* reaction HF + GeHF2(GeH3) → GeF3(GeH3) + H2 in aqueous solution, undissociated molecules at 1 mol/L in pure water, no explicit solvent: ωB97M-V/SMD//B3LYP-D4 (remark: checked against only a few measurements; the continuum hydrates HF too weakly) reaction Gibbs energy ΔrG at 25 °C -48.3 kJ/mol, electronic energy of reaction -44.2 kJ/mol
* reaction HF + SiH(OH)(GeH3)2 → SiF(OH)(GeH3)2 + H2 in aqueous solution, undissociated molecules at 1 mol/L in pure water, no explicit solvent: LC-ωPBE-D3(BJ)/SMD//B3LYP-D4 (remark: checked against only a few measurements; the continuum hydrates HF too weakly) reaction Gibbs energy ΔrG at 25 °C -104.0 kJ/mol
* the aqueous reaction H3PO4 + Si(OH)3(OSi(OH)3) → Si(OH)3(OP(O)(OH)2) + Si(OH)4, undissociated molecules at 1 mol/L in pure water, no explicit solvent: ωB97M-V/C-PCM//B3LYP-D4 (remark: checked against only a few measurements) reaction Gibbs energy ΔrG at 25 °C 6.6 kJ/mol
* reaction H2O2 + Si(OH)2(SiH3)2 → Si(OH)2(OOH)(SiH3) + SiH4 in aqueous solution, undissociated molecules at 1 mol/L in pure water, no explicit solvent: r2SCAN-D4/SMD//B3LYP-D4 (remark: checked against only a few measurements) reaction Gibbs energy ΔrG at 25 °C -102.9 kJ/mol